Within TASK, a Se vacancy with added H near the interface of amorphous HfO2 on monolayer WSe2 (interface 1, 1.6 Å deep in the monolayer WSe<sub>2</sub>) (remark: one site in one model; the same calculation in HSE06 missed its lab check) is found to have an ε(0/-1) − E<sub>VBM</sub> (monolayer WSe<sub>2</sub>) of 1.10 eV.